Calculated properties

Crystal & Symmetry & Theory & Result \\
\hline
RbK2In3F12 & R-3m, No. 166 & r2SCAN & volume 18.5 Å³ per atom \\
Rb2BaV3F12 & C2/m, No. 12 & r2SCAN+U & magnetisation 0.28 T; spin polarisation at Fermi level 100 % \\